Computed values

[r2SCAN] CuPt-ordered Ga₀.₅Al₀.₅As: E_form = -0.3 eV/atom
[PET-OMat-S (machine-learned potential)] NbMoSe₃Te, 2D form: E_form = -0.7 eV/atom
[PET-OMat-S (machine-learned potential)] tetragonal Mn₃Zn₂Tl (P4/mmm): E_form = 0.2 eV/atom
[LDA] monoclinic CoMoS₂Se₂ (Cm): E_form = -0.5 eV/atom
[PBEsol] PtCuNi (F-43m): E_form = 0.4 eV/atom
[rVV10] hexagonal ordered Cd₀.₅Zn₀.₅S (P-6m2): E_form = -0.5 eV/atom
[PET-OMat-S (machine-learned potential)] monoclinic ordered Si₀.₅Ge₂.₅N₄ (Pm): E_form = -0.3 eV/atom
[PET-OMat-S (machine-learned potential)] cubic Ga₂Pb (Fd-3m): E_form = 0.1 eV/atom
[PBE+U] monoclinic AgCoP₂O₇ (P2₁): E_form = -2.1 eV/atom
[PBE+U] Gd3AuCu2 (Fd-3m): E_form = -0.3 eV/atom
[PET-OMAD-S (machine-learned potential)] orthorhombic Sn₂GeC₂ (Imm2): E_form = 0.7 eV/atom
[PBEsol] tetragonal HfZr₂GeO₈ (P-4m2): E_form = -3.0 eV/atom